Computed values

DFT (PBEsol) predicts that AlFeMn (#129) has a bulk modulus of 179 GPa. PET-OMat-S+D3(BJ) (machine-learned potential) predicts that Hf2S2Se4Zr (#156) has a bulk modulus of 41 GPa. DFT (PBEsol) gives GaIrLiNb (#216) a bulk modulus of 186 GPa. HSE06 hybrid DFT gives AsNiTe (#31) a bulk modulus of 101 GPa. r2SCAN meta-GGA predicts that Sc3CSn (Pm-3m) has a bulk modulus of 107 GPa. PET-OMat-S (machine-learned potential) gives MoPt6Ti (#123) a bulk modulus of 233 GPa. HSE06 hybrid DFT predicts that BrCa2Cl5Li2 (#1) has a bulk modulus of 22 GPa. SevenNet-0 (machine-learned potential) gives Ag4HClBr2 (P2/m) a bulk modulus of 44 GPa. WC gives HgKRbTe (#216) a bulk modulus of 16 GPa. r2SCAN meta-GGA predicts that F6HgZr (#148) (remark: doubtful: it relaxed to a cell whose proportions differ from the given one's by over 8%) has a bulk modulus of 10 GPa. PET-OMat-S (machine-learned potential) predicts that Ag4Bi2Ca (#166) has a bulk modulus of 51 GPa. PET-OMat-S (machine-learned potential) predicts that Cd3Zn2Te5 (I-4m2) has a bulk modulus of 37 GPa.